Calculated properties

With DFT-PBE, we obtain for an aluminum-on-chromium substitution (Al_Cr) in a sheet of CrGeTe3 (1 in every 6 substituted) a CBM depth below vacuum of 4.52 eV.
With DFT (LDA), we obtain for magnesium germanium diarsenide in I-42d (remark: doubtful: it includes the strain energy of another functional's geometry) an E_f of -0.24 eV/atom.
In experiments on ZnTiO3 (R-3), the formation enthalpy is -309.1 kcal/mol (298 K). Calculations on ilmenite-type zinc metatitanate with DFT-PBE (remark: doubtful: it includes the strain energy of another functional's geometry) yield an E_f of -2.35 eV/atom.
Calculations on a gallium-on-aluminum substitution (Ga_Al) (6-fold site) in Al3S4 in I41/amd (1 in every 12 substituted) with DFT-PBE yield an electronic DOS in a window of about ±0.4 eV centered on the Fermi energy of 0.202 states/eV per atom.